DFT results

Ge2IrNi2Si (space group P4mm) by PBEsol -> density of states N(E) averaged over approximately EF ± 0.4 eV 0.550 states/eV per atom, GH 52.72 GPa, E_Hill 143.7 GPa, C11 217.9 GPa, C12 145.3 GPa, C13 141.8 GPa
MoNbTi (space group P3m1), Mn-for-Mo substitution, substituted fraction x = 1/9 by HSE06 -> density of states N(E) averaged over approximately EF ± 0.4 eV 0.817 states/eV per atom
CoFe6Mn (space group I4/mmm) by r2SCAN -> density of states N(E) averaged over approximately EF ± 0.4 eV 0.703 states/eV per atom, spin polarization near EF -58.64 %, largest on-site spin moment 3.322 Bohr magnetons
Nb5S4 (space group I4/m) by PBEsol -> density of states N(E) averaged over approximately EF ± 0.4 eV 0.492 states/eV per atom
Pt3AuZn2 (space group P4/mmm), neutral O interstitial, 24-atom cell by HSEsol -> density of states N(E) averaged over approximately EF ± 0.4 eV 0.268 states/eV per atom
CoHfRhSc (space group F-43m), Ir-for-Rh substitution, substituted fraction x = 1/8 by v2-sregTM -> density of states N(E) averaged over approximately EF ± 0.4 eV 0.508 states/eV per atom, spin polarization near EF 32.90 %, total spin moment ms of the cell 8.35 Bohr magnetons, largest on-site spin moment 1.233 Bohr magnetons
AgCu4Ni3 (space group Pmm2), neutral vacant Ni site (next to 6 Cu and 6 Ni), 32 atoms/cell by r²SCAN+rVV10 -> density of states N(E) averaged over approximately EF ± 0.4 eV 0.787 states/eV per atom, spin polarization near EF -45.11 %, total spin moment ms of the cell 4.083 Bohr magnetons, largest on-site spin moment 0.586 Bohr magnetons
AsGa3In3N5 (space group Cm), C-for-N substitution (site 4 of 5), substituted fraction x = 1/15 by LDA -> density of states N(E) averaged over approximately EF ± 0.4 eV 0.043 states/eV per atom
Sc5Si2Sb (space group Fmmm) by HSE06 -> density of states N(E) averaged over approximately EF ± 0.4 eV 0.884 states/eV per atom
SrMg8Ir4 (space group I4/mmm), neutral Ir vacancy, 52-atom cell by r2SCAN (remark: doubtful: the cell's symmetry or starting geometry may have kept it from a lower structure) -> density of states N(E) averaged over approximately EF ± 0.4 eV 0.612 states/eV per atom
AlCo3Zr2 (space group P63/mmc) by HISS (remark: doubtful: the average over energy may be far from the value at the Fermi level itself, and can even change the other way) -> density of states N(E) averaged over approximately EF ± 0.4 eV 0.451 states/eV per atom
ordered SrNiSn0.5Ge1.5 (space group Cm) by PBEsol -> density of states N(E) averaged over approximately EF ± 0.4 eV 0.489 states/eV per atom
Ge2W (space group I4/mmm), Pb-for-W substitution, x_Pb = 11.1% by rev-vdW-DF2 -> density of states N(E) averaged over approximately EF ± 0.4 eV 0.313 states/eV per atom
FeNbPd14 (space group P4/mmm) by HSE12s -> density of states N(E) averaged over approximately EF ± 0.4 eV 0.516 states/eV per atom, spin polarization near EF -31.40 %, largest on-site spin moment 4.042 Bohr magnetons
Ca2Pt6Si3 (space group P31m), Sn substituting for Si, 1 in 9 by PBEsol -> density of states N(E) averaged over approximately EF ± 0.4 eV 0.401 states/eV per atom
AuNi2Sc (space group P4/mmm), neutral Au-on-Ni antisite, 32 atoms/cell by HISS -> density of states N(E) averaged over approximately EF ± 0.4 eV 0.282 states/eV per atom